First-principles data

When a neutral Mo-site vacancy (v(Mo)) (site 1 of 2) in trigonal Mo3VN4 (P-3m1) (32-site supercell) is calculated with r²SCAN, the mean outward relaxation of the nearest neighbours around the defect is 0.039 angstrom and the maximum host-atom displacement Δr_max is 0.191 angstrom.
We ran GGA-PBE on a neutral S-site vacancy (V(S)) (site 3 of 3) in monoclinic Zn5S3SeTe (Cm) (30-site supercell) and found that its calculated HOMO-LUMO energy gap ΔE_HL is 0.111 eV.
We ran GGA-PBE on a neutral Ti-site vacancy (V(Ti)) (next to 4 C and 2 N) in tetragonal Ti2CN (P4/mmm) (32-site supercell) and found that its density of states within about 0.4 eV of the Fermi energy is 0.288 states/eV per atom.
When Mn at the Li position (Mn(Li)) (site 2 of 3) in tetragonal Li6O2ClBr (P4/mmm) (1 out of 18) is calculated with GGA-PBEsol, the net spin magnetization integrated over the cell is 4 μB and the maximum site-projected spin moment is 2.924 μB.
We ran rVV10 on a thin (001)-oriented layer of PdGe (~10 Å thick) and found that its workfunction is 4.7 eV.
When rhombohedral AlGaSbAs(11-20) (R3m) (4.2 Å thick layer) is calculated with PET-OMat-S (machine-learned potential), the surface energy σ is 0.4 J/m^2.
When a sheet of SnHfO3 (R-3) (2 layers) is calculated with LDA, the ionization potential (IP) is 5.1 eV.
We ran PBE+D3(BJ) on a neutral Se vacancy in ZrSnS3Se (P3m1) (24-atom cell, from the pure elements) and found that its E_form is 1.5 eV.
We ran optB88-vdW on hexagonal MoP(11-20) (P-6m2) (4.8 Å thick layer) and found that its workfunction is 4.9 eV.
We ran GGA-PBE on rhombohedral WSiC2(11-20) (R3m) (7.8 Å thick layer) and found that its nearest-neighbor distance averaged over all atoms is 1.900 angstrom, its slab thickness between the outermost nuclei is 6.534 angstrom and its separation of the closest pair of atoms is 1.811 angstrom.
We ran GGA-PBE on a neutral H interstitial in Al2NP (R3m) (28-atom cell) and found that its calculated HOMO-LUMO energy gap ΔE_HL is 0.000 eV.
When a neutral Al-site vacancy (V(Al)) (8-fold site) in tetragonal Al5Cu4Ir (P4/m) (30-site supercell) is calculated with revPBE, the density of states within about 0.4 eV of the Fermi energy is 0.269 states/eV per atom.
We ran WC on PtIn2 (Fm-3m) and found that its density of states within about 0.4 eV of the Fermi energy is 0.415 states/eV per atom.
We ran PW91 on S at the N position (S(N)) in hexagonal MoN (P6_3/mmc) (1 out of 16) (remark: doubtful: it includes the strain energy of another functional's geometry) and found that its energy of substitution is 1.9 eV.
We ran r²SCAN+rVV10 on the (10-10) surface of C14 TaCo2 (P63/mmc) (4.1 Å film) (remark: doubtful: it includes the strain energy of another functional's geometry) and found that its surface energy σ is 3.2 J/m^2.
When Cu at the Co position (Cu(Co)) in orthorhombic NiPdCoFe (Pmmm) (x_Cu = 25%) is calculated with r²SCAN, the density of states within about 0.4 eV of the Fermi energy is 0.493 states/eV per atom, the spin polarization near the Fermi level is -49.07 %, the net spin magnetization integrated over the cell is 22.44 μB and the maximum site-projected spin moment is 3.337 μB.
When tetragonal Nb5Sb4 (I4/m) is calculated with GGA-PBE, the unit cell dimension a is 10.40 angstrom and the unit-cell parameter c is 3.575 angstrom. In experiments on it, a = 10.314, c = 3.557 Å (Ti5Te4 type).
When monoclinic TiZrGeSi3 (C2) is calculated with PET-MAD-S 1.6 (machine-learned potential) (remark: without LO-TO splitting), the highest optical phonon frequency at Γ is 385 cm-1.
When wurtzite InSb(11-20) (P6_3mc) (9.2 Å thick layer) is calculated with PET-OMAD-S (machine-learned potential), the surface energy σ is 0.4 J/m^2.
When orthorhombic AuK3Ge4 (Pmmn) is calculated with GGA-PBEsol, the E_form is -0.3 eV atom⁻¹.
When rhombohedral Sn4S6TeSe (R3m) is calculated with LDA (remark: doubtful: it includes the strain energy of another functional's geometry), the formation energy referenced to the R-3m phases of Sn2S3Se and Sn2S3Te is 3.520 meV atom⁻¹.
When a neutral Cl vacancy in LiCl (R-3m) (under +1% of biaxial strain in the (111) plane, 32-atom cell) is calculated with RPBE, the net spin magnetization integrated over the cell is 1 μB and the maximum site-projected spin moment is 0.013 μB.
When rhombohedral Li4Cl3Br(11-20) (R-3m) (9.3 Å thick layer) is calculated with GGA-PBEsol, the surface energy σ is 0.4 J/m^2.
When rhombohedral CaSrF4(11-20) (R-3m) (5.9 Å thick layer) is calculated with HSE06@PBE, the ionization potential (IP) is 8.2 eV.
We ran GGA-PBE on orthorhombic Al5Pt3CoRu (Amm2) and found that its density of states within about 0.4 eV of the Fermi energy is 0.397 states/eV per atom, its spin polarization near the Fermi level is 6.50 % and its maximum site-projected spin moment is 0.487 μB.
We ran GGA-PBEsol on tetragonal GaInSe2 (P4/mmm) and found that its mean atomic volume is 22 Å3/atom.
We ran r²SCAN on rhombohedral Zn4MgS5(11-20) (R3m) (3.9 Å thick layer) and found that its ionization potential (IP) is 6.5 eV.
We ran r²SCAN on a neutral Al-site vacancy (V(Al)) in tetragonal Al2Mg (I4/mmm) (27-site supercell) and found that its density of states within about 0.4 eV of the Fermi energy is 0.396 states/eV per atom.
We ran PET-OMat-S+D3(BJ) (machine-learned potential) on monoclinic Al5Ga3Sb8 (Cm) and found that its mean atomic volume is 29 Å3/atom.
When rhombohedral GaInPAs(11-20) (R3m) (6.1 Å thick layer) is calculated with LDA, the ionization potential (IP) is 5.3 eV.
When cubic Ir3Fe (Pm-3m) is calculated with GGA-PBEsol (remark: doubtful), the mean atomic volume is 13 Å3/atom.
We ran SevenNet-l3i5 (machine-learned potential) on a neutral O interstitial (O(i)) in rutile ZnF2 (zinc-rich, 24 atoms/cell) and found that its E_form is 3.0 eV.